{"compound": "indium gallium aluminum phosphide In4Ga3AlP8", "space_group": "P-4m2", "method": "PET-OMat-S (machine-learned potential)", "lowest optical phonon frequency at Γ (imaginary shown as negative) [cm-1]": 42.64, "directionally averaged lattice thermal conductivity κL at room temperature [W/mK]": 34.09, "in-plane (⊥ c) lattice thermal conductivity at room temperature [W/mK]": 39.21, "c-axis component of the lattice thermal conductivity tensor at room temperature [W/mK]": 23.86, "κl,avg (300 K, no isotope scattering) [W/mK]": 34.68}
{"compound": "Mg3BeS2Se2", "space_group": "R3m", "method": "PET-MAD-S 1.6 (machine-learned potential)", "GH [GPa]": 18.65, "E_VRH [GPa]": 50.36, "elastic tensor component C11 [GPa]": 78.44, "elastic tensor component C12 [GPa]": 46.27, "elastic tensor component C13 [GPa]": 35.08, "elastic tensor component C33 [GPa]": 117.9}